DFT results

LaAgSbF (space group P4/nmm), -1% uniaxial strain along [001] / DFT-HSE06 / computed band gap Eg: 0.2 eV
C8H20Cu2I2N4S4 (space group P-1), at 1 GPa / r2SCAN+D3(BJ) (remark: doubtful: the cell may not be fully relaxed) / directionally averaged hole effective mass (harmonic mean): 4.011 m₀
ordered Al0.8Ga0.2As (space group No. 82) / GFN1-xTB (tight binding) / V/N: 22 Å3/atom
lanthanum chromium silicide LaCr2Si2 (space group No. 139), -0.8% axial strain in the [110] direction / MACE-MPA-0 (machine-learned potential) / E_strain: 0.353 meV per atom / uniaxial stress σ (positive in tension): -0.791 GPa
molybdenum indium carbide Mo3InC2 (space group No. 194) / PET-OMat-S (machine-learned potential) / compression modulus: 175 GPa
Cd4GeTe5 (space group No. 166), at the lattice parameters of Cd4SnTe5 / DFT-PBEsol / computed band gap Eg: 0.0 eV
ZrMo2O8 (zirconium(IV) molybdate) (space group No. 164), under 1.5 GPa / DFT (LDA) / computed band gap Eg: 3.0 eV
intermetallic FeIr4In3 (space group No. 123), at the lattice parameters of FeIr4Al3 / DFT-HSE06 / magnetization M: 0.5 μB per atom